1. orthorhombic K3H2F (space group Immm), (100)-oriented surface, 5.8 Å thick film: SevenNet-l3i5 (machine-learned potential) surface energy 0.44 J/m2
2. monoclinic ordered K2PdTe0.5Se1.5 (space group Cm): DFT-r2SCAN bulk modulus 29 GPa
3. orthorhombic NiSn2 (space group Pnma), (010)-oriented surface, 6.0 Å thick film: DFT-PBEsol (remark: doubtful) density of states within about 0.2 eV of the Fermi level 0.709 states/eV per atom
4. trigonal ordered TaW0.5Mo2.5N4 (space group P3m1), vanadium-on-molybdenum substitution (site 4 of 5), 20% V substitution: AM05 density of states within about 0.4 eV of the Fermi level 0.344 states/eV per atom